- wurtzite GaN with B on 8.33% of the cation sites, stress-free, one quasi-random Ga44B4N48 cell, single domain: PBEsol (remark: the same calculation in r2SCAN+rVV10 missed its lab check) piezo coefficient d33 2.1 pm/V, piezo coefficient d31 -1.2 pm/V, piezo coefficient d15 -2.6 pm/V, d33,f with in-plane substrate clamping, along c 1.55 pm/V
- AlN(0001) with 0.75 ML NH2 + 0.25 ML NH3 on the surface Al atoms, reaction N-H* + MoO2Cl2 → N-MoOCl2(OH)*, 1.00 nm² supercell, gas pressure 10 Pa: transition-state theory on rev-vdW-DF2//r²SCAN+rVV10 (remark: this method missed its lab check on sticking probabilities; a higher saddle may lie on the way; includes a surface proton's move; other bonds change too; the polar slab has an unscreened field; with estimated vibrations) log10 of the rate constant from the adsorbed state in s⁻¹ at 250 °C 9.9